r2SCAN predicts that CsPSO2 in Immm (remark: doubtful: the cell and its end members may not have kept one structure) has an energy of mixing from CsPS3 and CsPO3 in the Immm structure of 82.92 meV/atom.